- gas-phase reaction InH3(PH3) → InH3 + PH3: PBE0-D3(BJ) d_reactant(In-P), leaving ligand 2.784 Å, Wiberg-Mayer bond order to the leaving group (total) 0.49, relaxed force constant of the dissociating bond 38 N/m, sum of Bader atomic charges over the leaving ligand in the reactant 0.12 e, electronic bond dissociation energy without fragment relaxation 60 kJ mol⁻¹